According to HSE06, SbAs [Pnma] has a theoretical smallest direct band-gap energy Eg,dir of 0.46 eV. At the r²SCAN level, Li₂CrO₃ [#12] shows a theoretical smallest direct band-gap energy Eg,dir of 0.40 eV. According to HSEsol, SrHg3Ti4O12 [R3] has a theoretical smallest direct band-gap energy Eg,dir of 3.30 eV, a theoretical fundamental gap including spin–orbit effects of 3.21 eV, a crystal density of 8.00 g/cm³ and a decomposition energy (negative if stable) of 41 meV atom⁻¹. At the HSEsol level, CsGaP [#132] shows a theoretical smallest direct band-gap energy Eg,dir of 1.57 eV, a crystal density of 2.80 g/cm³ and a decomposition energy (negative if stable) of 165 meV atom⁻¹. At the HSE06 level, CsW₂(NO₂)F₁₄ [#205] shows a theoretical smallest direct band-gap energy Eg,dir of 5.71 eV. At the r2SCAN+U level, MgMnGe₃O₈ [#186] shows a theoretical smallest direct band-gap energy Eg,dir of 1.70 eV and a theoretical fundamental gap including spin–orbit effects of 1.69 eV. At the HSE06 level, CdAlSbSe [#160] shows a theoretical smallest direct band-gap energy Eg,dir of 1.27 eV. At the HSE06 level, Cs6K4Pd3Pt2C10 [P1] shows a theoretical smallest direct band-gap energy Eg,dir of 2.24 eV and a theoretical fundamental gap including spin–orbit effects of 2.07 eV. According to HSE06, Ba₄In₂Se₅ [#166] has a theoretical smallest direct band-gap energy Eg,dir of 1.95 eV. At the HSE06 level, Ba7Cl2F12 [P-6] shows a theoretical smallest direct band-gap energy Eg,dir of 7.60 eV. At the HSE06 level, SrLa₂C₆ [#14] shows a theoretical smallest direct band-gap energy Eg,dir of 1.77 eV. At the HSE06 level, HfGe₂O₆ [#136] shows a theoretical smallest direct band-gap energy Eg,dir of 4.46 eV, a crystal density of 7.47 g/cm³ and a decomposition energy (negative if stable) of 102 meV atom⁻¹. According to HSE06, Th(CN2)2 [Fddd] has a theoretical smallest direct band-gap energy Eg,dir of 4.54 eV. As measured, PbZrO3 (Pbam) has a density of 8.3 g/cm³. According to HSE06, PbZrO3 [P4/nmm] has a theoretical smallest direct band-gap energy Eg,dir of 3.78 eV, a crystal density of 7.64 g/cm³ and a decomposition energy (negative if stable) of 102 meV atom⁻¹. At the r2SCAN+U level, Sr6Mn5O16 [Cmce] shows a theoretical smallest direct band-gap energy Eg,dir of 2.67 eV. As measured, GaP (phase not stated) has a smallest direct gap of 2.89 eV (4.2 K). At the HSE06 level, GaP [#136] shows a theoretical smallest direct band-gap energy Eg,dir of 2.08 eV. At the HSE06 level, KNaSb2Se2S2 [P1] shows a theoretical smallest direct band-gap energy Eg,dir of 1.54 eV and a theoretical fundamental gap including spin–orbit effects of 1.49 eV. At the HSE06 level, HfSnO₄ [#113] shows a theoretical smallest direct band-gap energy Eg,dir of 4.42 eV and a theoretical fundamental gap including spin–orbit effects of 4.42 eV. At the HSE06 level, Bi₂TeS₂ [#160] shows a theoretical smallest direct band-gap energy Eg,dir of 1.15 eV. At the r2SCANh level, InGa₂N₃ [#36] shows a theoretical smallest direct band-gap energy Eg,dir of 2.10 eV, a theoretical fundamental gap including spin–orbit effects of 2.09 eV, a crystal density of 6.56 g/cm³ and a decomposition energy (negative if stable) of 12 meV atom⁻¹. At the HSE06 level, Cs₄CdTe₃ [#198] shows a theoretical smallest direct band-gap energy Eg,dir of 2.81 eV. According to HSE06, AlBO₃ [#15] has a theoretical smallest direct band-gap energy Eg,dir of 6.90 eV. According to HSE06, AcPaO₄ [#166] has a theoretical smallest direct band-gap energy Eg,dir of 5.15 eV. According to HSE06, TiSnCl6 [R-3] has a theoretical smallest direct band-gap energy Eg,dir of 2.04 eV.